Formula & Symmetry & Theory & Result \\
\hline
KAgHgBr₅ & C2/c & r²SCAN+rVV10 & field gradient Vzz (Hg) 21.8 ×10²¹ V/m²; field gradient's asymmetry (Hg) 0.20; quadrupole coupling size (Hg) 204 MHz; highest NQR line (Hg) 103 MHz \\
IrPt₄ & R-3m & DFT (r2SCAN) & field gradient Vzz (Ir) 1.89 ×10²¹ V/m²; field gradient's asymmetry (Ir) 0.00; quadrupole coupling size (Ir) 37.2 MHz; highest NQR line (Ir) 18.6 MHz \\
PuNF & P4/nmm & DFT (r2SCAN) & field gradient Vzz (N) -0.051 ×10²¹ V/m²; field gradient's asymmetry (N) 0.00; quadrupole coupling size (N) 0.025 MHz; highest NQR line (N) 0.019 MHz; field gradient Vzz (F) 2.15 ×10²¹ V/m²; field gradient's asymmetry (F) 0.00 \\
BaY₂Mg₉ & R-3m & DFT (r2SCAN) & field gradient Vzz (Y) 1.41 ×10²¹ V/m²; field gradient's asymmetry (Y) 0.00 \\
Pd₂Cu₃Au & Cmmm & DFT (r2SCAN) & field gradient Vzz (Au) 12.2 ×10²¹ V/m²; field gradient's asymmetry (Au) 0.07 \\
SrCa₂Zn & Cmcm & DFT (r2SCAN) & field gradient Vzz (Sr) -2.60 ×10²¹ V/m²; field gradient's asymmetry (Sr) 0.68; quadrupole coupling size (Sr) 19.2 MHz; highest NQR line (Sr) 3.08 MHz; field gradient Vzz (Ca) -0.93 ×10²¹ V/m²; field gradient's asymmetry (Ca) 0.68 \\
C₁₀H₆Cl₆HgN₂ & P-4b2 & r²SCAN+rVV10 & field gradient Vzz (Hg) -12.6 ×10²¹ V/m²; field gradient's asymmetry (Hg) 0.06; quadrupole coupling size (Hg) 118 MHz; highest NQR line (Hg) 58.9 MHz \\
Y₄IrGe₃ & Pmm2 & DFT (r2SCAN) & field gradient Vzz (Ir) 20.8 ×10²¹ V/m²; field gradient's asymmetry (Ir) 0.80; quadrupole coupling size (Ir) 411 MHz; highest NQR line (Ir) 227 MHz \\
Ba₃Au₂ & R-3c & DFT (r2SCAN) & field gradient Vzz (Au) 1.11 ×10²¹ V/m²; field gradient's asymmetry (Au) 0.00 \\
CaIrIn & Pnma & DFT (r2SCAN) & field gradient Vzz (Ir) -9.11 ×10²¹ V/m²; field gradient's asymmetry (Ir) 0.91 \\
Y3Au2In3 & P-62m & DFT (r2SCAN) & field gradient Vzz (Au) 9.02 ×10²¹ V/m²; field gradient's asymmetry (Au) 0.00; quadrupole coupling size (Au) 119 MHz; highest NQR line (Au) 59.7 MHz \\
TiRhPdAu & Pmmm & DFT (r2SCAN) & field gradient Vzz (Au) -9.21 ×10²¹ V/m²; field gradient's asymmetry (Au) 0.92 \\
BaMgPt₂Zn & I-4m2 & DFT (r2SCAN) & field gradient Vzz (Pt) -21.8 ×10²¹ V/m²; field gradient's asymmetry (Pt) 0.60 \\
Tl₂HgTeSe & P2₁/m & r²SCAN+rVV10 & field gradient Vzz (Hg) 19.9 ×10²¹ V/m²; field gradient's asymmetry (Hg) 0.38; quadrupole coupling size (Hg) 186 MHz; highest NQR line (Hg) 95.4 MHz \\
Sr₂PdPtAl₄ & Amm2 & DFT (r2SCAN) & field gradient Vzz (Pt) 23.3 ×10²¹ V/m²; field gradient's asymmetry (Pt) 0.45 \\
ZrOsGe & P-62m & DFT (r2SCAN) & field gradient Vzz (Os) 14.2 ×10²¹ V/m²; field gradient's asymmetry (Os) 0.24 \\
HgCd₂PuO₆ & P1 & r²SCAN+U & field gradient Vzz (Hg) -51.6 ×10²¹ V/m²; field gradient's asymmetry (Hg) 0.13; quadrupole coupling size (Hg) 483 MHz; highest NQR line (Hg) 242 MHz \\
Ca₂Pd₃AuSi₄ & P-4m2 & DFT (r2SCAN) & field gradient Vzz (Au) 0.53 ×10²¹ V/m²; field gradient's asymmetry (Au) 0.00 \\
SrPd₄Pt & Cmmm & DFT (r2SCAN) & field gradient Vzz (Pt) 8.17 ×10²¹ V/m²; field gradient's asymmetry (Pt) 0.78 \\
U₂N₂Te & I4/mmm & DFT (r2SCAN) & field gradient Vzz (N) -0.26 ×10²¹ V/m²; field gradient's asymmetry (N) 0.31; quadrupole coupling size (N) 0.129 MHz; highest NQR line (N) 0.107 MHz; field gradient Vzz (Te) -0.83 ×10²¹ V/m²; field gradient's asymmetry (Te) 0.51 \\
CrNiPt6 & P4/mmm & DFT (r2SCAN) & field gradient Vzz (Cr) 0.29 ×10²¹ V/m²; field gradient's asymmetry (Cr) 0.00; quadrupole coupling size (Cr) 1.04 MHz; highest NQR line (Cr) 0.518 MHz \\
NaPt₂Ga₂ & P4/mbm & DFT (r2SCAN) & field gradient Vzz (Pt) -22.7 ×10²¹ V/m²; field gradient's asymmetry (Pt) 0.41 \\
FeCoPt2 & P4/mmm & DFT (r2SCAN) & field gradient Vzz (Pt) 7.51 ×10²¹ V/m²; field gradient's asymmetry (Pt) 0.10 \\
Zr3Co2AuAl3 & P-62m & DFT (r2SCAN) & field gradient Vzz (Au) 27.9 ×10²¹ V/m²; field gradient's asymmetry (Au) 0.00; quadrupole coupling size (Au) 369 MHz; highest NQR line (Au) 185 MHz \\